According to r²SCAN, Y7Al24NbO48 in P1, no. 1 has a volumetric mass density of 4.17 g/cm^3, an energy relative to the most stable decomposition products of 63 meV atom⁻¹ and a cohesion energy of 6.60 eV per atom.
At the r²SCAN level, Sc3Pd2In3 in P-62m, no. 189 shows a volumetric mass density of 7.08 g/cm^3, an energy relative to the most stable decomposition products of 1 meV atom⁻¹, a cohesion energy of 4.20 eV per atom and a DOS at EF of 0.56 per eV per atom.
According to r²SCAN+rVV10, Li3CuO3 in P42/mnm, no. 136 has a volumetric mass density of 3.33 g/cm^3, an energy relative to the most stable decomposition products of -33 meV atom⁻¹ and a cohesion energy of 4.15 eV per atom. Experiment gives it a density of 3.17 g/cm³ (Li3AuO3 type, powder).
According to r²SCAN+rVV10, KMgSb in P63/mmc, no. 194 has a volumetric mass density of 3.03 g/cm^3, an energy relative to the most stable decomposition products of 128 meV atom⁻¹ and a cohesion energy of 2.46 eV per atom.
According to r²SCAN, Ba3MgTa2O9 in P-3m1 has a volumetric mass density of 7.61 g/cm^3, an energy relative to the most stable decomposition products of -69 meV atom⁻¹ and a cohesion energy of 6.60 eV per atom. In experiments on it, the density is 7.637 g/cm³ (perovskite, theoretical density from lattice constants).
At the r²SCAN level, rhombohedral perovskite BiAlO3 shows a volumetric mass density of 8.49 g/cm^3, an energy relative to the most stable decomposition products of 52 meV atom⁻¹ and a cohesion energy of 5.13 eV per atom. Measurements on BiAlO3 (R3c) find a density of 8.201 g/cm³ (perovskite, from unit-cell volume).
According to r²SCAN, Y3O4Br in Cmcm, no. 63 has a volumetric mass density of 4.93 g/cm^3, an energy relative to the most stable decomposition products of 1 meV atom⁻¹ and a cohesion energy of 6.75 eV per atom.
According to r²SCAN, Zr16O in P3m1, no. 156 (non-spin-polarized) has a volumetric mass density of 6.31 g/cm^3, a cohesion energy of 5.81 eV per atom and a DOS at EF of 0.819 per eV per atom.
According to r²SCAN, GdZrP in I4/mmm, no. 139 has a volumetric mass density of 7.25 g/cm^3, an energy relative to the most stable decomposition products of 39 meV atom⁻¹, a cohesion energy of 5.54 eV per atom and a DOS at EF of 0.49 per eV per atom.
At the r²SCAN level, hexagonal perovskite Ba3ZnRu2O9 shows a volumetric mass density of 6.66 g/cm^3, an energy relative to the most stable decomposition products of -59 meV atom⁻¹ and a cohesion energy of 5.18 eV per atom.
At the r²SCAN level, Ta4Nb5W2 in P-1 shows a volumetric mass density of 13.38 g/cm^3, an energy relative to the most stable decomposition products of 26 meV atom⁻¹, a cohesion energy of 7.28 eV per atom and a DOS at EF of 1.09 per eV per atom.
At the r²SCAN+rVV10 level, Ag2In2SeS3 in C2, no. 5 shows a volumetric mass density of 5.15 g/cm^3, an energy relative to the most stable decomposition products of 5 meV atom⁻¹ and a cohesion energy of 3.47 eV per atom.
At the r²SCAN level, Y2Ta3Si4 in Pnma, no. 62 shows a volumetric mass density of 8.62 g/cm^3, an energy relative to the most stable decomposition products of -39 meV atom⁻¹, a cohesion energy of 6.44 eV per atom and a DOS at EF of 0.31 per eV per atom.
At the r²SCAN level, BaO3 in Aea2 shows a volumetric mass density of 4.59 g/cm^3, an energy relative to the most stable decomposition products of 103 meV atom⁻¹ and a cohesion energy of 4.11 eV per atom.
According to r²SCAN+rVV10, InTe (indium monotelluride) in P63/mmc, no. 194 has a volumetric mass density of 5.60 g/cm^3, an energy relative to the most stable decomposition products of -40 meV atom⁻¹ and a cohesion energy of 3.01 eV per atom. Experiment gives InTe (I4/mcm) a density of 6.29 g/cm³ (298 K).
At the r²SCAN+rVV10 level, Ge3As2Se6 in R-3m, no. 166 shows a volumetric mass density of 5.67 g/cm^3, an energy relative to the most stable decomposition products of 112 meV atom⁻¹ and a cohesion energy of 3.27 eV per atom.
According to r²SCAN+U, Sr15Cu8ScO24 in C2, no. 5 has a volumetric mass density of 5.45 g/cm^3 and an energy relative to the most stable decomposition products of 35 meV atom⁻¹.
At the r²SCAN level, Ba7ZrTa8O16N8 in Pm, no. 6 shows a volumetric mass density of 8.59 g/cm^3, an energy relative to the most stable decomposition products of 140 meV atom⁻¹, a cohesion energy of 6.72 eV per atom and a DOS at EF of 0.16 per eV per atom.
According to r²SCAN, Pr2ZnAl in P4/mmm, no. 123 has a volumetric mass density of 5.96 g/cm^3, an energy relative to the most stable decomposition products of 36 meV atom⁻¹ and a DOS at EF of 0.93 per eV per atom.
At the r²SCAN level, Cu8Sn3MoSe4S8 in Cm, no. 8 shows a volumetric mass density of 5.14 g/cm^3, an energy relative to the most stable decomposition products of 85 meV atom⁻¹ and a cohesion energy of 3.71 eV per atom.
According to r²SCAN, KO2 in Immm has a volumetric mass density of 2.34 g/cm^3, an energy relative to the most stable decomposition products of -63 meV atom⁻¹ and a cohesion energy of 3.12 eV per atom. Experiment gives KO2 (I4/mmm) a density of 2.14 g/cm³.
According to r²SCAN+rVV10, hcp magnesium (non-spin-polarized) has a volumetric mass density of 1.80 g/cm^3, a cohesion energy of 1.82 eV per atom and a DOS at EF of 0.364 per eV per atom. Experimentally, Mg (P63/mmc) has a cohesive energy of 35 kcal/mol (298 K). Experimentally, Mg (hcp, P63/mmc) has a density of 1741 kg/m³.
According to r²SCAN+rVV10, Ca2Bi2Te5 in P-3m1, no. 164 has a volumetric mass density of 6.19 g/cm^3, an energy relative to the most stable decomposition products of 20 meV atom⁻¹ and a cohesion energy of 3.44 eV per atom.
According to r²SCAN, orthorhombic iron disilicide has a volumetric mass density of 5.08 g/cm^3, an energy relative to the most stable decomposition products of -100 meV atom⁻¹ and a cohesion energy of 4.95 eV per atom. Experimentally, it has a density of 4.93 g/cm³ (298 K, pycnometric).
At the r²SCAN level, hexagonal antiperovskite Ba3SbN shows a volumetric mass density of 5.45 g/cm^3, an energy relative to the most stable decomposition products of -123 meV atom⁻¹ and a cohesion energy of 3.77 eV per atom.
At the r²SCAN level, ZnMoN2 in P63mc, no. 186 shows a volumetric mass density of 7.49 g/cm^3, an energy relative to the most stable decomposition products of 8 meV atom⁻¹ and a cohesion energy of 4.60 eV per atom.
At the PBEsol level, Sr2Pt4In3 in Cmce, no. 64 shows a volumetric mass density of 11.39 g/cm^3, an energy relative to the most stable decomposition products of 27 meV atom⁻¹ and a DOS at EF of 0.40 per eV per atom.
According to r²SCAN+rVV10, ScBr3 in P63/mmc has a volumetric mass density of 3.40 g/cm^3, an energy relative to the most stable decomposition products of 129 meV atom⁻¹ and a cohesion energy of 3.99 eV per atom. In experiments on ScBr3 (R-3), the density is 3.91 g/cm³ (293 K) and the cohesive energy is 3.68 eV per atom (heats of formation).
According to r²SCAN+rVV10, CdI2-type germanium diiodide in P-3m1, no. 164 has a volumetric mass density of 5.09 g/cm^3 and a cohesion energy of 2.63 eV per atom. Experimentally, GeI2 (P-3m1) has a cohesive energy of 2.31 eV per atom (heats of formation).
At the r²SCAN+rVV10 level, CuSbTe in C2/m shows a volumetric mass density of 6.79 g/cm^3, an energy relative to the most stable decomposition products of 33 meV atom⁻¹, a cohesion energy of 3.18 eV per atom and a DOS at EF of 0.35 per eV per atom.
According to r²SCAN, rock-salt scandium arsenide has a volumetric mass density of 4.85 g/cm^3, a cohesion energy of 5.04 eV per atom and a DOS at EF of 0.107 per eV per atom. Experiment gives it a cohesive energy of 945 kJ/mol (heats of formation).
According to r²SCANh, Ga16Sn7OsO32 in Cm has a volumetric mass density of 5.37 g/cm^3 and an energy relative to the most stable decomposition products of 180 meV atom⁻¹.